Relaxed structures from a DFT study of these cases:
- a bilayer of WSSe (Se-W-S from the bottom) on WSSe (S-W-Se from the bottom) in AbA BcB stacking; at +2% biaxial strain, sites lettered from the bottom, anions in capitals
- a bilayer of WSSe (Se-W-S from the bottom) on WSSe (S-W-Se from the bottom) midway between AbA BcB and AbA CaC stacking; at +2% biaxial strain, sites lettered from the bottom, anions in capitals
- a bilayer of WSSe (Se-W-S from the bottom) on WSSe (S-W-Se from the bottom) in AbA AbA stacking; at +2% biaxial strain, sites lettered from the bottom, anions in capitals
- a bilayer of WSSe (Se-W-S from the bottom) on WSSe (S-W-Se from the bottom) sliding from AbA BcB to AbA CaC stacking; at +2% biaxial strain, sites lettered from the bottom, anions in capitals
- a bilayer of WSSe (Se-W-S from the bottom) on WSSe (S-W-Se from the bottom) with its upper layer shifted 1/6 of the cell's long diagonal from AbA AbA stacking; at +2% biaxial strain, sites lettered from the bottom, anions in capitals
- a bilayer of WSSe (Se-W-S from the bottom) on WSSe (S-W-Se from the bottom) with its upper layer shifted 5/12 of the cell's long diagonal from AbA AbA stacking; at +2% biaxial strain, sites lettered from the bottom, anions in capitals

They can include metastable forms, forms that only their symmetry keeps from distorting, and reference structures, such as a clean host or a free molecule. Many lattices were held, and may come from another functional.

A free-standing sheet (1 S, 1 Se and 1 W atoms), relaxed in r2SCAN+rVV10:
3
Lattice="2.8591 -1.6507 0 2.8591 1.6507 0 0 0 18" pbc="T T F"
S 0 0 7.406
W 1.906 0 8.916
Se 0 0 10.594

A free-standing sheet (2 S, 2 Se and 2 W atoms), relaxed in r2SCAN+rVV10:
6
Lattice="2.8591 -1.6507 0 2.8591 1.6507 0 0 0 24" pbc="T T F"
S 0 0 6.864
W 1.906 0 8.374
Se 0 0 10.053
Se 0 0 13.947
W 1.906 0 15.626
S 0 0 17.136

A free-standing sheet (2 S, 2 Se and 2 W atoms), relaxed in r2SCAN+rVV10 with the layers' lateral shift held:
6
Lattice="2.8591 -1.6507 0 2.8591 1.6507 0 0 0 24" pbc="T T F"
S 0.003 0 6.992
W 1.906 0 8.502
Se 5.715 0 10.18
Se 0.956 0 13.82
W 2.859 0 15.498
S 0.951 0 17.008

A free-standing sheet (2 S, 2 Se and 2 W atoms), relaxed in r2SCAN+rVV10:
6
Lattice="2.8591 -1.6507 0 2.8591 1.6507 0 0 0 24" pbc="T T F"
S 0 0 7.161
W 1.906 0 8.671
Se 0 0 10.35
Se 1.906 0 13.65
W 3.812 0 15.328
S 1.906 0 16.839

A free-standing sheet (2 S, 2 Se and 2 W atoms), relaxed in r2SCAN+rVV10 with the layers' lateral shift held:
6
Lattice="2.8591 -1.6507 0 2.8591 1.6507 0 0 0 24" pbc="T T F"
S 5.717 0 7.131
W 1.906 0 8.641
Se 0.001 0 10.319
Se 2.381 0 13.681
W 4.289 0 15.359
S 2.384 0 16.869

A free-standing sheet (2 S, 2 Se and 2 W atoms), relaxed in r2SCAN+rVV10 with the layers' lateral shift held:
6
Lattice="2.8591 -1.6507 0 2.8591 1.6507 0 0 0 24" pbc="T T F"
S 0 0 7.107
W 1.906 0 8.617
Se 0 0 10.295
Se 2.859 0 13.705
W 4.765 0 15.383
S 2.859 0 16.893

A free-standing sheet (1 S, 1 Se and 1 W atoms), relaxed in r2SCAN+rVV10:
3
Lattice="2.8391 -1.6507 0 2.8391 1.6507 0 0 0 18" pbc="T T F"
S 5.677 0 7.402
W 1.894 0 8.916
Se 5.678 0 10.598

A free-standing sheet (1 S, 1 Se and 1 W atoms), relaxed in r2SCAN+rVV10:
3
Lattice="2.8791 -1.6507 0 2.8791 1.6507 0 0 0 18" pbc="T T F"
S 0.001 0 7.41
W 1.918 0 8.916
Se 0.001 0 10.59

A free-standing sheet (2 S, 2 Se and 2 W atoms), relaxed in rev-vdW-DF2:
6
Lattice="2.8564 -1.6491 0 2.8564 1.6491 0 0 0 24" pbc="T T F"
S 0 0 6.876
W 1.904 0 8.397
Se 0 0 10.096
Se 0 0 13.904
W 1.904 0 15.603
S 0 0 17.124

A free-standing sheet (2 S, 2 Se and 2 W atoms), relaxed in rev-vdW-DF2 with the layers' lateral shift held:
6
Lattice="2.8564 -1.6491 0 2.8564 1.6491 0 0 0 24" pbc="T T F"
S 0.003 0 6.996
W 1.905 0 8.518
Se 5.71 0 10.216
Se 0.955 0 13.784
W 2.856 0 15.482
S 0.95 0 17.004

A free-standing sheet (2 S, 2 Se and 2 W atoms), relaxed in rev-vdW-DF2:
6
Lattice="2.8564 -1.6491 0 2.8564 1.6491 0 0 0 24" pbc="T T F"
S 0 0 7.178
W 1.904 0 8.699
Se 0 0 10.398
Se 1.904 0 13.603
W 3.809 0 15.3
S 1.904 0 16.822

A free-standing sheet (2 S, 2 Se and 2 W atoms), relaxed in rev-vdW-DF2 with the layers' lateral shift held:
6
Lattice="2.8564 -1.6491 0 2.8564 1.6491 0 0 0 24" pbc="T T F"
S 5.711 0 7.145
W 1.904 0 8.667
Se 0.001 0 10.366
Se 2.379 0 13.635
W 4.285 0 15.332
S 2.381 0 16.855

A free-standing sheet (2 S, 2 Se and 2 W atoms), relaxed in rev-vdW-DF2 with the layers' lateral shift held:
6
Lattice="2.8564 -1.6491 0 2.8564 1.6491 0 0 0 24" pbc="T T F"
S 0 0 7.119
W 1.904 0 8.641
Se 0 0 10.34
Se 2.857 0 13.66
W 4.761 0 15.359
S 2.856 0 16.881

A free-standing sheet (1 S, 1 Se and 1 W atoms), relaxed in rev-vdW-DF2:
3
Lattice="2.8564 -1.6491 0 2.8564 1.6491 0 0 0 24" pbc="T T F"
S 0 0 10.391
W 1.904 0 11.913
Se 0 0 13.609

A free-standing sheet (1 S, 1 Se and 1 W atoms), relaxed in rev-vdW-DF2:
3
Lattice="2.8364 -1.6491 0 2.8364 1.6491 0 0 0 18" pbc="T T F"
S 5.672 0 7.387
W 1.892 0 8.913
Se 5.672 0 10.613

A free-standing sheet (1 S, 1 Se and 1 W atoms), relaxed in rev-vdW-DF2:
3
Lattice="2.8764 -1.6491 0 2.8764 1.6491 0 0 0 18" pbc="T T F"
S 0.001 0 7.395
W 1.916 0 8.913
Se 0.001 0 10.605

A free-standing sheet (2 S, 2 Se and 2 W atoms), relaxed in optB86b-vdW:
6
Lattice="2.8545 -1.6481 0 2.8545 1.6481 0 0 0 24" pbc="T T F"
S 0 0 6.872
W 1.903 0 8.395
Se 0 0 10.093
Se 0 0 13.907
W 1.903 0 15.605
S 0 0 17.128

A free-standing sheet (2 S, 2 Se and 2 W atoms), relaxed in optB86b-vdW with the layers' lateral shift held:
6
Lattice="2.8545 -1.6481 0 2.8545 1.6481 0 0 0 24" pbc="T T F"
S 0.003 0 6.99
W 1.903 0 8.513
Se 5.706 0 10.212
Se 0.954 0 13.788
W 2.854 0 15.487
S 0.949 0 17.01

A free-standing sheet (2 S, 2 Se and 2 W atoms), relaxed in optB86b-vdW:
6
Lattice="2.8545 -1.6481 0 2.8545 1.6481 0 0 0 24" pbc="T T F"
S 0 0 7.17
W 1.903 0 8.692
Se 0 0 10.391
Se 1.903 0 13.61
W 3.806 0 15.307
S 1.903 0 16.83

A free-standing sheet (2 S, 2 Se and 2 W atoms), relaxed in optB86b-vdW with the layers' lateral shift held:
6
Lattice="2.8545 -1.6481 0 2.8545 1.6481 0 0 0 24" pbc="T T F"
S 5.708 0 7.138
W 1.903 0 8.661
Se 0.001 0 10.36
Se 2.378 0 13.641
W 4.282 0 15.339
S 2.38 0 16.861

A free-standing sheet (2 S, 2 Se and 2 W atoms), relaxed in optB86b-vdW with the layers' lateral shift held:
6
Lattice="2.8545 -1.6481 0 2.8545 1.6481 0 0 0 24" pbc="T T F"
S 0 0 7.112
W 1.903 0 8.634
Se 0 0 10.333
Se 2.855 0 13.667
W 4.758 0 15.366
S 2.854 0 16.888

A free-standing sheet (1 S, 1 Se and 1 W atoms), relaxed in optB86b-vdW:
3
Lattice="2.8545 -1.6481 0 2.8545 1.6481 0 0 0 24" pbc="T T F"
S 0 0 10.39
W 1.903 0 11.913
Se 0 0 13.61

A free-standing sheet (1 S, 1 Se and 1 W atoms), relaxed in optB86b-vdW:
3
Lattice="2.8346 -1.6481 0 2.8346 1.6481 0 0 0 18" pbc="T T F"
S 5.668 0 7.386
W 1.891 0 8.913
Se 5.668 0 10.614

A free-standing sheet (1 S, 1 Se and 1 W atoms), relaxed in optB86b-vdW:
3
Lattice="2.8745 -1.6481 0 2.8745 1.6481 0 0 0 18" pbc="T T F"
S 0.001 0 7.394
W 1.915 0 8.913
Se 0.001 0 10.606

A free-standing sheet (2 S, 2 Se and 2 W atoms), relaxed in LDA:
6
Lattice="2.8187 -1.6274 0 2.8187 1.6274 0 0 0 24" pbc="T T F"
S 0 0 6.9
W 1.879 0 8.407
Se 0 0 10.089
Se 0 0 13.911
W 1.879 0 15.593
S 0 0 17.1

A free-standing sheet (2 S, 2 Se and 2 W atoms), relaxed in LDA with the layers' lateral shift held:
6
Lattice="2.8187 -1.6274 0 2.8187 1.6274 0 0 0 24" pbc="T T F"
S 0.002 0 7.039
W 1.879 0 8.546
Se 5.635 0 10.228
Se 0.942 0 13.772
W 2.818 0 15.454
S 0.938 0 16.961

A free-standing sheet (2 S, 2 Se and 2 W atoms), relaxed in LDA:
6
Lattice="2.8187 -1.6274 0 2.8187 1.6274 0 0 0 24" pbc="T T F"
S 0 0 7.262
W 1.879 0 8.769
Se 0 0 10.452
Se 1.879 0 13.549
W 3.758 0 15.23
S 1.879 0 16.737

A free-standing sheet (2 S, 2 Se and 2 W atoms), relaxed in LDA with the layers' lateral shift held:
6
Lattice="2.8187 -1.6274 0 2.8187 1.6274 0 0 0 24" pbc="T T F"
S 5.636 0 7.223
W 1.879 0 8.73
Se 0.002 0 10.412
Se 2.348 0 13.588
W 4.228 0 15.27
S 2.35 0 16.777

A free-standing sheet (2 S, 2 Se and 2 W atoms), relaxed in LDA with the layers' lateral shift held:
6
Lattice="2.8187 -1.6274 0 2.8187 1.6274 0 0 0 24" pbc="T T F"
S 0 0 7.191
W 1.879 0 8.698
Se 0 0 10.38
Se 2.819 0 13.62
W 4.698 0 15.302
S 2.818 0 16.809

A free-standing sheet (1 S, 1 Se and 1 W atoms), relaxed in LDA:
3
Lattice="2.8187 -1.6274 0 2.8187 1.6274 0 0 0 24" pbc="T T F"
S 0 0 10.406
W 1.879 0 11.914
Se 0 0 13.594

A free-standing sheet (1 S, 1 Se and 1 W atoms), relaxed in LDA:
3
Lattice="2.7989 -1.6274 0 2.7989 1.6274 0 0 0 18" pbc="T T F"
S 5.597 0 7.402
W 1.868 0 8.914
Se 5.597 0 10.598

A free-standing sheet (1 S, 1 Se and 1 W atoms), relaxed in LDA:
3
Lattice="2.8384 -1.6274 0 2.8384 1.6274 0 0 0 18" pbc="T T F"
S 0.001 0 7.411
W 1.891 0 8.914
Se 0.001 0 10.589

A free-standing sheet (2 S, 2 Se and 2 W atoms), relaxed in r2SCAN+rVV10 with the layers' lateral shift held:
6
Lattice="2.8591 -1.6507 0 2.8591 1.6507 0 0 0 24" pbc="T T F"
S 2.859 1.648 7.058
W 1.906 0 8.568
Se 2.859 -1.647 10.246
Se 2.859 0.409 13.754
W 4.765 0.413 15.432
S 2.859 0.415 16.942
